Calculated properties

crystal & symmetry & theory & formation energy [eV/atom] \\
\hline
rhombohedral In3MgAs3Te & #160 & r2SCAN+rVV10 & -0.46 \\